Simulation summary

At the PET-MAD, in a cluster expansion on structures that the potential relaxed and DFT didn't level, Li4Hg3Pb in No. 123 (pair: Hg Pb) (remark: not scaled to DFT) shows a proportion of anti-site defects at 1000 K (MLIP-based CE, DFT-scaled) of 75 % and a DFT-scaled ordering energy (ML potential cluster expansion) of -1 meV atom⁻¹.